The arsenic–zinc complex (As(Si)–Zn(Si)) in silicon (charge 0, spin 1/2, about Cs symmetry, nucleus: Si with 1 Zn at 2.34 Å and 3 Si at 2.34 Å, 3.96 Å from the atom with the most spin) was studied in r2SCAN on HSE06 geometries, where its spin density integrated over the atom's Voronoi cell equals 0.006 electrons.